Calculated properties

According to HSE, Pd substituting for Al in RuAl2 (I4/mmm) (25% Pd) (remark: doubtful) has a net spin moment of the cell of 0.037 μB and a largest spin moment on one atom of 0.036 μB.

According to GGA-PBEsol, Li(Ir) in Nb3Ir (Pm-3n) (on 1 of 8 sublattice sites) has a density of states within about 0.4 eV of the Fermi level of 0.806 states/eV per atom.

According to GGA-PBEsol, a film, in (111) orientation, of Ti3Te (roughly 7 angstroms thick) has a work function of 3.9 eV.

According to r²SCAN, Nb(Ti) in V2Ti2O7 (C2/m) (on 1 of 6 sublattice sites) has a lattice constant a of 6.250 Å, a lattice constant b of 8.565 Å, a lattice constant c of 5.115 Å, a mean distance from the doped site to its 5 nearest neighbours of 1.936 Å and a change in volume per atom of 2.352 %.